alpha-WB (I41/amd) by PBEsol+SOC -> plasma energy ħω_p 5.6 eV, rms Fermi velocity √⟨v_F²⟩ 0.64 ×10⁶ m/s, logarithmic average phonon frequency ω_log 24 meV, coupling-weighted RMS phonon energy 37 meV, EPC constant λ × second moment of the phonon energy ⟨ω²⟩ 620 meV², energy below which phonons contribute 50% of the EPC constant λ 20 meV
Ta5Sb4 (No. 87) by DFT (r2SCAN) -> plasma energy ħω_p 2.9 eV, rms Fermi velocity √⟨v_F²⟩ 0.40 ×10⁶ m/s, logarithmic average phonon frequency ω_log 12 meV, coupling-weighted RMS phonon energy 15 meV, EPC constant λ × second moment of the phonon energy ⟨ω²⟩ 80 meV², energy below which phonons contribute 50% of the EPC constant λ 12 meV
Sc3MgRu2 (No. 123) by DFT (r2SCAN) -> plasma energy ħω_p 4.7 eV, rms Fermi velocity √⟨v_F²⟩ 0.54 ×10⁶ m/s, logarithmic average phonon frequency ω_log 18 meV, coupling-weighted RMS phonon energy 22 meV, EPC constant λ × second moment of the phonon energy ⟨ω²⟩ 120 meV², energy below which phonons contribute 50% of the EPC constant λ 21 meV
Ba2NiSi3 (No. 189) by DFT (r2SCAN) -> plasma energy ħω_p 2.7 eV, rms Fermi velocity √⟨v_F²⟩ 0.40 ×10⁶ m/s, N_↑(E_F) + N_↓(E_F) 0.43 per eV per atom, λ_ep 0.38, transport electron-phonon coupling constant 0.35, energy below which phonons contribute 50% of the transport coupling constant λ_tr 11 meV
CrB-type HfNi by PBEsol+SOC -> ω_p (E ∥ a) 4.2 eV, plasma energy ħω_p in the b direction 3.7 eV, Drude plasma energy ħω_p in the c direction 3.4 eV
Nb5Si3B (No. 193) by DFT (r2SCAN) -> plasma energy ħω_p 3.6 eV, rms Fermi velocity √⟨v_F²⟩ 0.39 ×10⁶ m/s, logarithmic average phonon frequency ω_log 25 meV, coupling-weighted RMS phonon energy 31 meV, EPC constant λ × second moment of the phonon energy ⟨ω²⟩ 460 meV², energy below which phonons contribute 50% of the EPC constant λ 22 meV
CaBe2Ge2-type LaIr2Si2 by DFT (r2SCAN) -> plasma energy ħω_p 4.0 eV, rms Fermi velocity √⟨v_F²⟩ 0.45 ×10⁶ m/s, logarithmic average phonon frequency ω_log 13 meV, coupling-weighted RMS phonon energy 20 meV, EPC constant λ × second moment of the phonon energy ⟨ω²⟩ 250 meV², energy below which phonons contribute 50% of the EPC constant λ 12 meV
NiAs-type IrSn (No. 194) by PBEsol+SOC -> ω_p (E ∥ a) 6.4 eV, Drude plasma energy ħω_p in the c direction 4.6 eV
Zr6CuTe2 (P-62m) by DFT (r2SCAN) -> plasma energy ħω_p 2.2 eV, rms Fermi velocity √⟨v_F²⟩ 0.26 ×10⁶ m/s, logarithmic average phonon frequency ω_log 18 meV, coupling-weighted RMS phonon energy 20 meV, EPC constant λ × second moment of the phonon energy ⟨ω²⟩ 110 meV², energy below which phonons contribute 50% of the EPC constant λ 19 meV
Ti3TaN4 (No. 221) by PBEsol+SOC -> plasma energy ħω_p 8.5 eV, rms Fermi velocity √⟨v_F²⟩ 0.80 ×10⁶ m/s, logarithmic average phonon frequency ω_log 27 meV, coupling-weighted RMS phonon energy 36 meV, EPC constant λ × second moment of the phonon energy ⟨ω²⟩ 1300 meV², energy below which phonons contribute 50% of the EPC constant λ 24 meV
Ti3Mn2Pt (P4/mmm) by PBEsol+SOC -> plasma energy ħω_p 3.1 eV, rms Fermi velocity √⟨v_F²⟩ 0.33 ×10⁶ m/s, N_↑(E_F) + N_↓(E_F) 0.46 per eV per atom, λ_ep 0.29, transport electron-phonon coupling constant 0.23, energy below which phonons contribute 50% of the transport coupling constant λ_tr 25 meV
Hf4AlC2S (No. 187) by DFT (r2SCAN) -> plasma energy ħω_p 3.2 eV, rms Fermi velocity √⟨v_F²⟩ 0.57 ×10⁶ m/s, N_↑(E_F) + N_↓(E_F) 0.18 per eV per atom, λ_ep 0.17, transport electron-phonon coupling constant 0.19, energy below which phonons contribute 50% of the transport coupling constant λ_tr 20 meV
ErZn2 (No. 74) by DFT (r2SCAN) -> ω_p (E ∥ a) 5.0 eV, plasma energy ħω_p in the b direction 4.2 eV, Drude plasma energy ħω_p in the c direction 3.8 eV
BaIrAl2 (Cmcm) by DFT (r2SCAN) -> plasma energy ħω_p 3.6 eV, rms Fermi velocity √⟨v_F²⟩ 0.56 ×10⁶ m/s, logarithmic average phonon frequency ω_log 14 meV, coupling-weighted RMS phonon energy 20 meV, EPC constant λ × second moment of the phonon energy ⟨ω²⟩ 150 meV², energy below which phonons contribute 50% of the EPC constant λ 12 meV
Pt5ZnP (No. 123) by PBEsol+SOC -> plasma energy ħω_p 3.7 eV, rms Fermi velocity √⟨v_F²⟩ 0.40 ×10⁶ m/s, N_↑(E_F) + N_↓(E_F) 0.48 per eV per atom, λ_ep 0.32, transport electron-phonon coupling constant 0.33, energy below which phonons contribute 50% of the transport coupling constant λ_tr 11 meV
YScPt2Ga2 (No. 164) by DFT (r2SCAN) -> plasma energy ħω_p 5.1 eV, rms Fermi velocity √⟨v_F²⟩ 0.63 ×10⁶ m/s, logarithmic average phonon frequency ω_log 8.5 meV, coupling-weighted RMS phonon energy 13 meV, EPC constant λ × second moment of the phonon energy ⟨ω²⟩ 95 meV², energy below which phonons contribute 50% of the EPC constant λ 8.3 meV